DFT results

GaAl3BAs5 (space group No. 44); r²SCAN (remark: doubtful: it includes the strain energy of another functional's geometry); ΔE_f: -0.4 eV/atom